Simulation summary

## hexagonal HfMoN2 (space group No. 187)
rev-vdW-DF2 results
mean density of states in a window of roughly ±0.2 eV centred on EF: 0.428 states/eV per atom
mean Fermi velocity ⟨vF⟩: 4.695 10⁵ m/s

## orthorhombic Ba3Al2Sn2 (space group No. 71), biaxial ε∥ = +0.8%, (001) plane
AM05 results
mean density of states in a window of roughly ±0.2 eV centred on EF: 0.379 states/eV per atom

## orthorhombic TaNbP2 (space group No. 25)
PBEsol results
mean density of states in a window of roughly ±0.2 eV centred on EF: 0.178 states/eV per atom

## orthorhombic CrW3C2N2 (space group No. 42)
WC results
mean density of states in a window of roughly ±0.2 eV centred on EF: 0.377 states/eV per atom

## orthorhombic Sc2ZrAs2S2 (space group No. 47), (010)-plane biaxial strain: +3%, cell clamped out of plane
rSCAN results
mean density of states in a window of roughly ±0.2 eV centred on EF: 0.387 states/eV per atom

## BiAs3Se2Te4 (space group Imm2), on the lattice of BiP3Se2Te4
SCAN results
mean density of states in a window of roughly ±0.2 eV centred on EF: 0.501 states/eV per atom

## monoclinic WP2, uniaxially strained by +3% along [010], zero transverse strain
PBEsol results
mean density of states in a window of roughly ±0.2 eV centred on EF: 0.313 states/eV per atom
strain energy: 12.55 meV per atom
uniaxial stress (tension positive): 8.969 GPa

## monoclinic PtPdNi2Si4 (space group No. 6)
RPBE results
mean density of states in a window of roughly ±0.2 eV centred on EF: 0.312 states/eV per atom

## cubic MnRhCd2 (space group No. 225), at 1.5 GPa
LDA (VWN) results
mean density of states in a window of roughly ±0.2 eV centred on EF: 0.638 states/eV per atom
mean Fermi velocity ⟨vF⟩: 4.384 10⁵ m/s
spin polarization near EF: -30.65 %
maximum local spin moment: 3.652 μ_B

## tetragonal SnGe5 (space group No. 119)
LDA results
mean density of states in a window of roughly ±0.2 eV centred on EF: 0.023 states/eV per atom

## PbSnNF, two-dimensional structure, under an in-plane biaxial strain of +1.2%
WC results
remark: doubtful: it relaxed to a cell whose proportions differ from the given one's by over 8%
mean density of states in a window of roughly ±0.2 eV centred on EF: 0.495 states/eV per atom
strain energy: 1.591 meV per atom
mean normal membrane stress (tension positive): 0.529 N/m

## monoclinic Fe6ZnGa (space group No. 10)
WC results
mean density of states in a window of roughly ±0.2 eV centred on EF: 0.697 states/eV per atom
spin polarization near EF: -9.30 %
maximum local spin moment: 2.430 μ_B